{"compound": "free-standing monolayer 1H-MoS2 with one S vacancy in the upper face, at 2% biaxial tension", "system": "periodically repeated sheet, 80 atoms in the repeat unit", "method": "r2SCAN+rVV10", "highest filled level relative to the vacuum (upper face) [eV]": -5.96, "lowest empty level relative to the vacuum (upper face) [eV]": -4.96}
{"compound": "one Mg atom on free-standing single-layer h-BN with a tetravacancy (one N and its three neighbours) where O replaces each of the 6 rim atoms", "system": "as-landed position, N_sheet = 68 with PBC", "method": "HSE06+rVV10 on r2SCAN+rVV10 geometries", "energy of the highest occupied state referenced to the atom-side vacuum level [eV]": -4.38, "E_LUMO − E_vac (atom side) [eV]": -1.28}
{"compound": "one Na atom on suspended single-layer 1H-WSe2 with a vacancy cluster of one W plus three nearest-neighbour Se atoms, cut from the top face", "system": "at the site where it settles coming from above, 77 atoms per repeat unit of the sheet", "method": "r2SCAN+rVV10", "energy of the highest occupied state referenced to the atom-side vacuum level [eV]": -4.54, "E_LUMO − E_vac (atom side) [eV]": -4.14}
{"compound": "single Al atom on freestanding GaSe monolayer with one Se vacancy in the top Se layer", "system": "at the site where it settles coming from above, 63 atoms per repeat unit of the sheet", "method": "HSE06+rVV10 on r2SCAN+rVV10 geometries", "energy of the highest occupied state referenced to the atom-side vacuum level [eV]": -5.57, "E_LUMO − E_vac (atom side) [eV]": -4.23}
{"compound": "one Li atom on unsupported monolayer h-BN with a hole formed by removing one N and its three neighbours, its 6 rim atoms each bonded to one H", "system": "as-landed position, N_sheet = 74 with PBC", "method": "r2SCAN+rVV10", "energy of the highest occupied state referenced to the atom-side vacuum level [eV]": -3.01, "E_LUMO − E_vac (atom side) [eV]": -1.83}
{"compound": "single Hf atom on freestanding 1T-ZrS2 monolayer with one S vacancy in the top S layer", "system": "at the site where it settles coming from above, 47 atoms per repeat unit of the sheet", "method": "r2SCAN+rVV10", "energy of the highest occupied state referenced to the atom-side vacuum level [eV]": -5.03, "E_LUMO − E_vac (atom side) [eV]": -4.66}
{"compound": "single Ni atom on freestanding pristine monolayer 1H-WSe2", "system": "as-landed position, N_sheet = 81 with PBC", "method": "r2SCAN+rVV10", "energy of the highest occupied state referenced to the atom-side vacuum level [eV]": -5.13, "E_LUMO − E_vac (atom side) [eV]": -3.55}
{"compound": "single Pt adatom on free-standing monolayer h-BN with an H-terminated six-atom ring vacancy (6 rim atoms, one H each)", "system": "as-landed position, N_sheet = 72 with PBC", "method": "r2SCAN+rVV10", "energy of the highest occupied state referenced to the atom-side vacuum level [eV]": -5.38, "E_LUMO − E_vac (atom side) [eV]": -3.34}